First-principles data

Task: estimate the SOGGA result for a neutral zinc antisite on the vanadium site (Zn_V) in VMn2Zn (#123) (32-atom supercell, elemental reference states) (remark: doubtful: it includes the strain energy of another functional's geometry).
Answer: formation energy 0.45 eV